{"formula": "vanadium digermanide (VGe2)", "sg": "#180", "case": "(0001)-plane biaxial strain: -2%", "xc": "DFT (LDA)", "remark": "doubtful: the average over energy may be far from the value at the Fermi level itself, and can even change the other way", "electronic density of states near the Fermi level (within about 0.2 eV) [states/eV per atom]": 0.646}
{"formula": "PbSe4Sn2Zn", "sg": "#10", "xc": "DFT-r2SCAN", "electronic density of states near the Fermi level (within about 0.2 eV) [states/eV per atom]": 0.068}
{"formula": "Mn2NiAl3", "sg": "P4/mmm", "xc": "WC", "electronic density of states near the Fermi level (within about 0.2 eV) [states/eV per atom]": 0.489, "spin polarization near E_F [%]": -30.64, "largest on-site spin moment [Bohr magnetons]": 2.121}
{"formula": "AlW4", "sg": "I4/m", "xc": "r2SCAN+D3(BJ)-ATM+SOC", "electronic density of states near the Fermi level (within about 0.2 eV) [states/eV per atom]": 0.466}
{"formula": "AlFeRuTi", "sg": "#216", "xc": "DFT-PBEsol", "electronic density of states near the Fermi level (within about 0.2 eV) [states/eV per atom]": 0.916, "average Fermi velocity [10⁵ m/s]": 2.504, "spin polarization near E_F [%]": -54.45, "isotropic shear modulus μ (Hill approximation) [GPa]": 100.9, "Young's modulus (Voigt–Reuss–Hill average) [GPa]": 260.6, "elastic modulus C11 [GPa]": 332.4}
{"formula": "Nb5WCo4", "sg": "P4/mmm", "xc": "DFT-HSE06", "electronic density of states near the Fermi level (within about 0.2 eV) [states/eV per atom]": 0.673}
{"formula": "C3NNb2V2", "sg": "#166", "xc": "optB88-vdW", "electronic density of states near the Fermi level (within about 0.2 eV) [states/eV per atom]": 0.412}
{"formula": "CoAg4Cu3", "sg": "P3m1", "case": "-1.5% biaxial strain in the (10-10) plane", "xc": "DFT-PBEsol", "electronic density of states near the Fermi level (within about 0.2 eV) [states/eV per atom]": 0.503, "spin polarization near E_F [%]": -42.24, "largest on-site spin moment [Bohr magnetons]": 1.754, "energy relative to the unstrained structure [meV per atom]": 3.758, "average in-plane stress (tensile positive) [GPa]": -2.926}
{"formula": "Ag2CoSn4", "sg": "#12", "case": "in the unit cell of PdAg2Sn4", "xc": "r2SCAN+rVV10", "electronic density of states near the Fermi level (within about 0.2 eV) [states/eV per atom]": 0.334}
{"formula": "Cu2O5Sr3", "sg": "#65", "xc": "optPBE-vdW", "electronic density of states near the Fermi level (within about 0.2 eV) [states/eV per atom]": 0.225}
{"formula": "Cu2SnTe3", "sg": "#44", "case": "under 2 GPa pressure", "xc": "v2-sregTM", "electronic density of states near the Fermi level (within about 0.2 eV) [states/eV per atom]": 0.089}
{"formula": "ZrRhAgSn", "sg": "F-43m", "xc": "MS1", "electronic density of states near the Fermi level (within about 0.2 eV) [states/eV per atom]": 0.264, "average Fermi velocity [10⁵ m/s]": 2.869}